First-principles data

Within PBEsol+SOC, a neutral Nb-on-Mg antisite in MgNbOsGa in F-43m (32-atom cell) (remark: doubtful) is found to have a net μ_spin per cell of 0.015 μB and a largest atomic spin magnetic moment of 0.006 μB.

P_Te (4-fold site) in B1 Te4 Zr4 in No. 12 (on 1 of 12 sublattice sites) was studied in r2SCAN, where its a-axis length equals 13.61 angstrom, its length of lattice vector b equals 3.811 angstrom, its lattice parameter c equals 9.932 angstrom, its average nearest-neighbor distance at the 4-coordinate dopant site equals 2.703 angstrom and its volume change per atom equals -1.691 %.

Within PBEsol, HfZrZn4 in F-43m is found to have a density of states within about 0.4 eV of the Fermi energy of 0.940 states/eV per atom.

Within MS1, the (110) surface of BaSrAl2 in Cmcm (8.8 Å film) is found to have an electron work function of 2.7 eV.

Within BEEF-vdW, the (110) surface plane of Cr1 Mo1 V2 in No. 123 (thickness t = 8.4 Å) (remark: doubtful: it includes the strain energy of another functional's geometry) is found to have a γ_surf of 2.8 J m⁻².

O_i^{0} in C1 Cr1 Mn2 in No. 63 (calculated in a cell of 24 atoms) was studied in HSE06, where its density of states within about 0.4 eV of the Fermi energy equals 0.553 states/eV per atom.

Within r2SCAN, V_Ti^{0} in C2 Hf3 N2 Ti1 in No. 123 (calculated in a cell of 32 atoms) is found to have a density of states within about 0.4 eV of the Fermi energy of 0.208 states/eV per atom.

Ir1 Mn2 Pt1 Sn2 in No. 115 was studied in optB88-vdW, where its calculated VBM–CBM gap equals 0.0 eV.

Within HSE06+D3, a 2D form of As1 I1 Te1 in No. 11 (3 monolayers) is found to have an energy of cleavage of 0.2 J m⁻².

Within LDA, CsK2At3 in P-3m1 (remark: doubtful: it includes the strain energy of another functional's geometry) is found to have an E_f of -1.5 eV/atom.

BaPd8P2 in C2/m was studied in MACE-MPA-0 (machine-learned potential) (remark: without LO-TO splitting), where its maximum zone-center phonon frequency (no LO-TO splitting) equals 323 cm⁻¹.

Within PBEsol, a neutral In interstitial in InAuNiSn in P3m1 (36-atom cell, from the pure elements) is found to have a formation energy of 0.8 eV.

Within HSE06, the (100) surface plane of Eu1 Li1 O2 in No. 62 (thickness t = 11.3 Å) (remark: doubtful: it includes the strain energy of another functional's geometry) is found to have a γ_surf of 1.2 J m⁻².

Within MGGAC, Ca_Ba (next to 3 O) in Ba6 Ir1 O2 in No. 12 (on 1 of 18 sublattice sites) is found to have a density of states within about 0.4 eV of the Fermi energy of 0.663 states/eV per atom.

Within PET-OMAD-S (machine-learned potential), ordered Ta0.75Nb0.25Pd2 in No. 71 is found to have a highest zone-center phonon frequency of the computed cell of 214.6 cm⁻¹ and an excess enthalpy over a mechanical mixture of I4/mmm TaPd2 and I4/mmm NbPd2 of -0.740 meV/atom.

Within MS-B86bl, O_N (next to 3 Al and 3 Y) in Al2 N7 Sc2 Y3 in No. 12 (on 1 of 21 sublattice sites) (remark: doubtful) is found to have a net μ_spin per cell of 0.377 μB and a largest atomic spin magnetic moment of 0.038 μB.

The (010) surface plane of Eu1 I2 in No. 14 (thickness t = 8.1 Å) was studied in HSE06, where its electron affinity (EA) equals 1.7 eV.

Within PBEsol, Co1 Fe2 Ni1 Pt2 in No. 38 is found to have a net magnetization of 1.5 μB per atom.

Within r2SCAN, Cl2 F1 Rb1 in No. 8 (remark: doubtful) is found to have a hole conductivity effective mass (directional harmonic mean) of 4.430 m0.

ReGe5N6O3 in P1 (middle pair) was studied in HSE06, where its a-axis length equals 7.585 angstrom, its length of lattice vector b equals 7.654 angstrom, its lattice parameter c equals 7.784 angstrom and its shortest Re–Re distance equals 4.385 angstrom.

Within HSE06+D3, O6 Pt2 Sn1 in No. 12 is found to have a calculated VBM–CBM gap of 3.3 eV.

Within PET-OMAD-S (machine-learned potential), Mg6 S5 Se1 in No. 21 is found to have a V/N of 23 Å³/atom.

A neutral Ga vacancy in Co2GaGe in Fm-3m (32-atom cell, from the pure elements) was studied in PET-OMat-S (machine-learned potential), where its formation energy equals 0.7 eV.

As_Se in Cd3 Mg1 Se1 Te3 in No. 38 (on 1 of 4 sublattice sites) was studied in r2SCAN+D3(BJ)+SOC, where its calculated largest energy gap near the Fermi level equals 0.981 eV and its calculated HOMO-LUMO gap equals 0.000 eV.

Within r2SCAN, Cd2 Mg1 S3 Te1 Zn1 in No. 6 is found to have a Debye temperature from elastic constants of 238.3 K.

Within PBEsol, C1 N2 O2 Y2 in No. 164 is found to have an E_f of -2.2 eV/atom.

Within r2SCAN, O6 Sb2 Sr1 in No. 12 (remark: doubtful) is found to have a hole conductivity effective mass (directional harmonic mean) of 4.468 m0.

Within EV93, the (110) surface of Cs3BAs2 in C2/c (6.7 Å film) is found to have a valence band maximum below the vacuum level of 2.1 eV.

Within LDA, O_i^{0} in Cu1 Rh1 Ti1 in No. 107 (calculated in a cell of 27 atoms) is found to have a density of states within about 0.4 eV of the Fermi energy of 0.615 states/eV per atom.

A neutral Se vacancy (next to 3 Co) in Sr2CoZnO2Se2 in Cm (32-atom cell) was studied in HSE06, where its net μ_spin per cell equals 0.000 μB and its largest atomic spin magnetic moment equals 2.401 μB.

Co4 Cu6 Ni1 Pd1 Ru2 in No. 38 was studied in MACE-MPA-0 (machine-learned potential), where its V/N equals 12 Å³/atom.

A 2D form of Mo2 Se3 Te3 W1 was studied in mTASK (remark: doubtful), where its electron affinity (EA) equals 3.2 eV.